Simulation summary

DFT (LDA) predicts that TiAlC2 (titanium aluminum carbide) [P4/mmm, tetragonal] has a volume per atom of 10 Å^3/atom.